Simulation summary

near-interface dangling-bond defect on a Si atom bonded to three O atoms, in SiO2 on the polar (0001)/(000-1) surfaces of 4H-SiC, 4.6 Å into the amorphous SiO2 from interface 1, the Si face, (0001), of 4H-SiC against SiO2, total charge 0, reaction: Si-F + H2O → Si-OH + HF by r²SCAN+rVV10 (remark: one path at one site in one model; not checked against measurements) -> reaction energy 0.42 eV
near-interface regular oxygen atom, a-SiO2 on a-InGaZnO4, 5.6 Å into the amorphous SiO2 from interface 2, total charge +1, reaction: among the atoms of O-H, a step that breaks O-H and forms O-H by DFT-r2SCAN (remark: one path at one site in one model; the end is hardly a minimum; not checked against measurements) -> reaction energy 0.44 eV